Crystal & Symmetry & Theory & Wulff-averaged surface energy from slabs optimized by a machine learning interatomic potential without DFT relaxation [J/m^2] & Fractional contribution of the dominant facet family to the Wulff surface area, using MLFF-relaxed rather than DFT-relaxed slabs [%] & Equilibrium crystal shape (ECS) flatness (slabs relaxed by ML potential, not DFT) & Wulff shape elongation (MLIP-relaxed slabs, no DFT relaxation) & Equilibrium morphology sphericity (slabs optimised by ML potential, not by DFT) \\
\hline
monoclinic Sr(OH)$_{2}$·2H$_{2}$O & #8 & a learned potential, on slabs that it relaxed and DFT didn't & 0.35 & 26 & 1.45 & 1 & 0.89 \\